Computed values

We ran one-shot HSE06 on r2SCAN+rVV10 orbitals and geometries on a Pca2_1 HfO₂ (101) slab in vacuum (8 cation layers) (polar along c, each face carrying 3 H₂O per 36 Å² surface cell) (remark: not checked against measurements; the bare film is only metastable; it may have no barrier to the lower form; sensitive to the arrangement of H; only metastable) and found that its change in ionisation energy from the bare film (from the bulk band edge, mean of both faces) is -0.51 eV.

When a 6-atom Ag cluster on bare CoSi₂(111), ending in a Si-Co-Si trilayer (most stable configuration found, no reaction with the surface) is calculated with RPBE (remark: the same calculation in r2SCAN+rVV10 missed its lab check), the binding energy per atom against isolated adatoms (positive if bound) is -0.31 eV, the energy to detach one atom as an isolated adatom is -0.37 eV, the energy per atom relative to the bulk metal is -0.05 eV, the binding energy per atom against free atoms (positive if bound) is 2.06 eV, the energy to split into adsorbed clusters of 4 and 2 atoms is -0.17 eV and the energy to split into adsorbed clusters of 3 and 3 atoms is -0.14 eV.

When a C atom (bonded to 2 C and 2 Co) of intact adsorbed dicobalt hexacarbonyl tert-butylacetylene on clean NiSi(010) slab (Miller indices referred to the Pnma cell with b shortest) (coverage 0.44 × 10¹⁴ cm⁻²) is calculated with RPBE ΔSCF on r2SCAN+rVV10 geometries (remark: its lab check passed, but had no case like this; the thin slab distorts; the surface is metastable, as it has a lower form; partly dissociated, with a bond stretched by over 18%; a bond of the surface opens), the core-level C 1s binding energy (from the Fermi level, calibrated to one measured line) is 283.52 eV.

We ran LAK on r2SCAN geometries on an O atom (bonded to 3 In and 1 Zn; 3.08 Å from the defect) at interstitial H (charge -1; as a hydroxyl; nearest metals Zn at 2.3 Å, In at 2.5 Å, Zn at 2.5 Å, Zn at 2.7 Å and In at 3.0 Å) in a-In-Zn-O (cation ratio In:Zn = 1:1) (remark: such values missed their lab check; a learned potential made the glass; it may ionize in a larger cell; metals trap two of the electrons, and in HSE06 such forms are almost never as stable as charge +1; includes a lasting rearrangement of the glass) and found that its quadrupole coupling C_Q of ¹⁷O is 1.22 MHz.

We ran r2SCAN+rVV10 on rev-vdW-DF2 geometries on an ordered monolayer of the alkene C9H10 (Si-H* + R-CH=CH2 → Si-CH2CH2R*, R = benzyl) on H–Si(111) (one H on each surface Si) (coverage 3.13 molecules nm⁻², 2 per surface cell) (remark: not checked against measurements) and found that its reaction energy per molecule (from the uncoated surface and the gas, negative if favourable) is -1.89 eV.

When Pb_Y in rhombohedral yttrium oxyfluoride (No. 166) (Δμi = 0 for all elements, relative to the elemental phases) is calculated with HSE (remark: a hybrid suits this metal reservoir poorly; not checked against measurements), the formation energy with Fermi level in mid gap is 7.40 eV, the most stable charge with Fermi level in mid gap is -1 e, the formation energy with Fermi level at valence band top (charge +1) is 6.04 eV and the formation energy with Fermi level at valence band top (charge -1) is 10.72 eV.

We ran PBEsol on r2SCAN geometries on Mn_Ti in TiSi₂ (titanium disilicide) (No. 63) (Δμi ≤ 0 and vacancy E_f ≥ 0 as the only bounds on the rich limits, no limits from other compounds) (remark: not checked against measurements) and found that its solution energy (Ti-rich, Mn from bulk Mn) is 2.09 eV and its solution energy (Si-rich, Mn from bulk Mn) is 0.07 eV.

We ran GGA-PBEsol on Co (cobalt) (No. 194) (shear plane (101̄0), shear direction [1̄21̄0], remaining stresses zero) and found that its distance between the Co-Co neighbours that the load stretches most (at 14% shear strain) is 2.667 Å and its distance between the Co-Co neighbours that the load stretches most (at 17.5% shear strain) is 2.736 Å.

When gaseous W(NH3) (name: amminetungsten) is calculated with binary-encounter-Bethe (BEB) theory on G0W0 levels//ωB97X-D3(BJ) (remark: not checked against measurements), the total electron-impact ionization cross section at 50 eV is 13.2 Å², the total electron-impact ionization cross section at 70 eV is 12.8 Å², the total electron-impact ionization cross section at 100 eV is 11.7 Å², the total electron-impact ionization cross section at 200 eV is 8.71 Å², the total electron-impact ionization cross section at 500 eV is 4.91 Å² and the total electron-impact ionization cross section at 1000 eV is 2.93 Å².

We ran optB86b-vdW on r2SCAN geometries on Sc_Au in AuAl₂ (purple plague) (No. 225) (remark: not checked against measurements) and found that its solution energy (against bulk Sc and bulk Au) is 2.96 eV.

When the reaction Si-H + CH3OH → Si-OCH3 + H2 of one molecule with one Si-H bond in H₁₂Si₁₀₈ model of a-Si:H with 10% H (for a typical Si–H bond of 1.5 Å, d(Si–H) = 1.50 Å and d(Si–Si) = 2.38, 2.39, 2.41 Å at the attacked Si, departing H coordinated to 1 Si) is calculated with r2SCAN+rVV10 (remark: not checked against measurements; a learned potential made the glass; some cells of the glass have a lower form), the energy of the molecule beside the bond before it reacts (relative to the free gas and the empty glass) is -0.19 eV.

When a silicon dangling bond back-bonded to three silicon atoms near the interface of HfSiO₄ with Si(001) (0.6 Å into the Si from interface 1, the upper (001) face of Si against HfSiO4, total charge +1, reaction: Si-H + H in a bond of the channel → bare Si + H2) is calculated with HISS (remark: one path at one site in one model; the H2 is bound to the site; the reactants have a lower arrangement; the same calculation in HSE06 missed its lab check), the forward barrier is 0.92 eV and the reaction energy (final less initial state) is 0.35 eV.